r²SCAN predicts that intermetallic Sc$_4$Ir$_3$Pd in P4/mmm, no. 123 has an Im ε$_{inter}$ at ħω = 0.5 eV of 80, an Im ε$_{inter}$ at ħω = 0.75 eV of 49, an Im ε$_{inter}$ at ħω = 1 eV of 43, an Im ε$_{inter}$ at ħω = 1.25 eV of 29, an Im ε$_{inter}$ at ħω = 1.5 eV of 21 and an Im ε$_{inter}$ at ħω = 2 eV of 12.